Crystal; Symmetry; experimental value; Method; Remark; Energy of formation [eV per atom]
IrCu2Zn; I4/mmm; -; RPA@r2SCAN; -; 0.0
MgNb2Ni3; P4/mmm; -; r²SCAN; -; -0.1
HfGeN2O; I4mm; -; r²SCAN; -; -1.3
Ti2Mo; Cmcm; -; MACE-MPA-0 (machine-learned potential); -; -0.1
BeMgSn2As4; I-42m; -; rVV10; -; -0.2
TaMo3CN; Imm2; -; HSE06; doubtful: it includes the strain energy of another functional's geometry; -0.3
RhPt4Au4; I4/mmm; -; PBEsol; -; 0.1
Rb2P3N3; Fmmm; -; PBEsol; -; 0.1
Ti3Pt; P6_3/mmc; -; r²SCAN; -; -0.5
PtCu2; P-62m; -; HSE06; -; -0.1
TaRuRh2; P4/mmm; -; LDA; doubtful: it includes the strain energy of another functional's geometry; -0.5
Zr2PtCuAl4; Amm2; -; optB86b-vdW; doubtful: it includes the strain energy of another functional's geometry; -0.7
Cs2HfBr4I2; I4/mmm; -; rSCAN; -; -1.9
CaC2-type BaO2; -; formation enthalpy = -630.1 kJ/mol (298 K); optPBE-vdW; -; -2.2
BeHg3S4; I-42m; -; PBEsol; -; -0.4
Ru2Al; P-3m1; -; r²SCAN; "not the ground state; doubtful: it includes the strain energy of another functional's geometry"; -0.4